Calculated properties

Formula & Symmetry & System & Functional & Result \\
\hline
Al3C4Zr2 & P6_3/mmc, #194 & (0001) facet & the study of adsorption in HSE06 (starting from r2SCAN's structures) & HSE06-calculated chlorine adsorption energy ΔE_Cl -2.38 eV; NH3 adsorption energy (HSE06) -1.19 eV; HSE06-calculated ΔE_Cl* − ΔE_NH3* -1.19 eV \\
BeCdSe2 & Pna2_1, #33 & - & r2SCAN+rVV10 & E_f -0.81 eV per atom \\